First-principles data

CdHgZn2S4 (11-20) (space group P3m1, no. 156), 3.9 Å film; DFT (PBE) (remark: doubtful: it includes the strain energy of another functional's geometry); surface energy: 0.28 J/m²
TaNbAsP (010) (space group Imm2, no. 44), 3.4 Å film; DFT (PBE) (remark: doubtful: it includes the strain energy of another functional's geometry); surface energy: 1.80 J/m²
Ni2GeSi (010) (space group Pmn21, no. 31), 16.0 Å film; PET-OMat-S (machine-learned potential); surface energy: 1.53 J/m²
Ga6AsP2Sb3 (space group P31m), (10-10) surface, 18.7 Å film; DFT-LDA (remark: doubtful: it includes the strain energy of another functional's geometry); surface energy: 0.52 J/m²